DFT results

Compound & Case & Functional & Remark & Electron barrier change ΔΦn upon polarization switching (away from the electrode minus toward it) [eV] \\
\hline
short-circuited Pt(001)/PbTiO3(001)/Pt(001) capacitor with a tetragonal P4mm film & 21 cation planes thick, ending in TiO2, fcc Pt strained to fit the film, abrupt single-domain model & RPBE on r²SCAN+rVV10 geometries & the same calculation in r2SCAN+rVV10 missed its lab check; a band edge may be pinned at the Fermi level; includes any change in the interface's bonding & 0.46 \\
a shorted capacitor of wurtzite AlN (0001) between Ni(110) electrodes & 8 cation planes thick, fcc Ni strained to fit the film, abrupt single-domain model & RPBE on r²SCAN+rVV10 geometries & the same calculation in r2SCAN+rVV10 missed its lab check; includes any change in the interface's bonding & 0.55 \\